Simulation summary

When the reaction O-SiMe2Cl* + H2O → O-SiMe2(OH)* + HCl (co-reactant's ligand exchange; following O-H* + SiMe2Cl2 → O-SiMe2Cl* + HCl; the grafted Si is bonded to one O of the surface) on α-cristobalite SiO₂(101) at a hydroxyl coverage of 4.9 nm⁻² (one OH per silanol Si) (cell area 1.63 nm²) is calculated with transition-state theory on HSE06-D3(BJ)//r2SCAN+rVV10 with a ωB97M-V cluster correction (remark: r2SCAN+rVV10 missed its lab check on barriers; a higher saddle may lie on the way), the log10 of the rate of crossing the barrier in s⁻¹ (from the gas at 1 Torr, per free site, 100 °C) is -5.5, the log10 of the rate of crossing the barrier in s⁻¹ (from the gas at 1 Torr, per free site, 200 °C) is -4.2, the log10 of the rate of crossing the barrier in s⁻¹ (from the gas at 1 Torr, per free site, 300 °C) is -3.4, the log10 of the rate of crossing the barrier in s⁻¹ (from the gas at 1 Torr, per free site, 400 °C) is -2.8, the log10 of the rate constant of crossing the barrier in s⁻¹ (from the adsorbed state, 100 °C) is -3.8 and the log10 of the rate constant of crossing the barrier in s⁻¹ (from the adsorbed state, 200 °C) is -0.7. When the reaction H2S(g) → SH* + H* (dissociative adsorption) at neighbouring atoms of two dimers in one row (bare Ge and bare Ge) on clean Ge(001)-2×1 (2.56 nm² cell) is calculated with transition-state theory on rev-vdW-DF2//r2SCAN+rVV10 (remark: r2SCAN+rVV10 missed its lab check on barriers), the log10 of the rate of crossing the barrier in s⁻¹ (from the gas at 1 Torr, per free site, 500 °C) is 4.6, the log10 of the rate constant of crossing the barrier in s⁻¹ (from the adsorbed state, 300 °C) is 10.5, the log10 of the rate constant of crossing the barrier in s⁻¹ (from the adsorbed state, 400 °C) is 10.7 and the log10 of the rate constant of crossing the barrier in s⁻¹ (from the adsorbed state, 500 °C) is 10.9.